Simulation summary

ScTaO4 [P-1]; r²SCAN; E_form -3.49 eV/atom
Ti2GeO6 [C2]; PBE; E_form -2.56 eV/atom